Calculations on GaSbSr (Pnma) with r²SCAN+rVV10 yield a mean Bader charge (Sr) of 1.40 e, a mean Bader charge (Ga) of -0.03 e and a mean Bader charge (Sb) of -1.37 e.
With r2SCAN, we obtain for Cu$_5$MnNi$_6$ (P2/m) a mean Bader charge (Mn) of 0.68 e, a mean Bader charge (Ni) of -0.11 e and a mean Bader charge (Cu) of 0.00 e.
Calculations on Mg3AuSn (Pmma) with r2SCAN yield a mean Bader charge (Mg) of 1.49 e, a mean Bader charge (Au) of -2.69 e and a mean Bader charge (Sn) of -1.79 e.
With r2SCAN, we obtain for Eu2GaO3F (P4/nmm) a mean Bader charge (Eu) of 1.58 e, a mean Bader charge (Ga) of 1.93 e, a mean Bader charge (O) of -1.41 e and a mean Bader charge (F) of -0.88 e.
With r2SCAN, we obtain for Eu$_2$O$_7$Tc$_2$ pyrochlore a mean Bader charge (Eu) of 2.00 e, a mean Bader charge (Tc) of 2.21 e and a mean Bader charge (O) of -1.20 e.
With r2SCAN, we obtain for Ag$_5$Ca$_2$Zn$_2$ (P4/mmm) a mean Bader charge (Ca) of 1.41 e, a mean Bader charge (Ag) of -0.50 e and a mean Bader charge (Zn) of -0.16 e.
With r²SCAN+rVV10, we obtain for C$_5$H$_9$N$_2$O$_4$P (P2$_1$) a mean Bader charge (C) of 0.31 e, a mean Bader charge (H) of 0.37 e, a mean Bader charge (P) of 3.88 e, a mean Bader charge (O) of -1.52 e and a mean Bader charge (N) of -1.36 e.
Calculations on Nb$_3$Se$_6$V (P6$_3$22) with r2SCAN yield a mean Bader charge (Nb) of 1.37 e, a mean Bader charge (V) of 1.31 e and a mean Bader charge (Se) of -0.91 e.
Calculations on CoNi$_4$Zr (F$\bar{4}$3m) with r2SCAN yield a mean Bader charge (Zr) of 1.67 e, a mean Bader charge (Co) of 0.01 e and a mean Bader charge (Ni) of -0.42 e.
Calculations on Fe$_2$O$_4$Y (C2/m) with r²SCAN+U yield a mean Bader charge (Y) of 2.24 e, a mean Bader charge (Fe) of 1.66 e and a mean Bader charge (O) of -1.39 e.
Calculations on CN$_2$OTi$_4$ (P2/m) with r2SCAN yield a mean Bader charge (Ti) of 1.79 e, a mean Bader charge (C) of -1.99 e, a mean Bader charge (O) of -1.45 e and a mean Bader charge (N) of -1.85 e.
Calculations on Ba8Pd3As (R-3m) with r²SCAN+rVV10 yield a mean Bader charge (Ba) of 0.86 e, a mean Bader charge (Pd) of -1.63 e and a mean Bader charge (As) of -1.87 e.
With r2SCAN, we obtain for Au$_3$GeY$_4$ (Pmm2) a mean Bader charge (Y) of 1.74 e, a mean Bader charge (Au) of -1.78 e and a mean Bader charge (Ge) of -1.61 e.
Calculations on N$_3$Sr$_2$Ta (Cmc2$_1$) with r2SCAN yield a mean Bader charge (Sr) of 1.49 e, a mean Bader charge (Ta) of 2.40 e and a mean Bader charge (N) of -1.79 e.
With r2SCAN, we obtain for InLa$_2$Sc (P2$_1$/m) a mean Bader charge (La) of 0.57 e, a mean Bader charge (Sc) of 0.75 e and a mean Bader charge (In) of -1.90 e.
Calculations on AsSn$_4$Te$_7$ (P$\bar{3}$m1) with r²SCAN+rVV10 yield a mean Bader charge (Sn) of 0.70 e, a mean Bader charge (As) of 0.18 e and a mean Bader charge (Te) of -0.43 e.
Calculations on Mn$_3$SiTa$_2$ (P6$_3$/mmc) with r2SCAN yield a mean Bader charge (Ta) of 0.83 e, a mean Bader charge (Mn) of -0.27 e and a mean Bader charge (Si) of -0.84 e.
With r2SCAN, we obtain for ScZr4S8 (R-3m) a mean Bader charge (Sc) of 1.78 e, a mean Bader charge (Zr) of 2.03 e and a mean Bader charge (S) of -1.24 e.
Calculations on InO$_6$Sr$_2$Ta (Fm$\bar{3}$m) with r2SCAN yield a mean Bader charge (Sr) of 1.65 e, a mean Bader charge (In) of 2.01 e, a mean Bader charge (Ta) of 3.01 e and a mean Bader charge (O) of -1.39 e.
Calculations on GeO$_8$Zr$_3$ (I$\bar{4}$2m) with r2SCAN yield a mean Bader charge (Zr) of 2.71 e, a mean Bader charge (Ge) of 2.49 e and a mean Bader charge (O) of -1.33 e.
With r²SCAN+U, we obtain for CoCr$_2$Li$_2$O$_6$ (C2/m) a mean Bader charge (Li) of 0.91 e, a mean Bader charge (Co) of 1.46 e, a mean Bader charge (Cr) of 1.94 e and a mean Bader charge (O) of -1.19 e.
Calculations on Ag$_5$Co$_3$F$_{12}$ (P$\bar{6}$2m) with r²SCAN+U yield a mean Bader charge (Ag) of 0.83 e, a mean Bader charge (Co) of 1.65 e and a mean Bader charge (F) of -0.76 e.
With r²SCAN+rVV10, we obtain for C$_{18}$H$_{14}$N$_4$O$_3$ (P$\bar{1}$) a mean Bader charge (C) of 0.23 e, a mean Bader charge (H) of 0.17 e, a mean Bader charge (O) of -0.88 e and a mean Bader charge (N) of -0.97 e.
With r²SCAN+rVV10, we obtain for C9H15NO (P21) a mean Bader charge (C) of 0.22 e, a mean Bader charge (H) of 0.04 e, a mean Bader charge (O) of -1.28 e and a mean Bader charge (N) of -1.32 e.